Cu1 O3 Si1 [P1̄]
functional: r²SCAN+U+rVV10
remark: the magnetic order is undecided
magnetization M: 0.00 μB per atom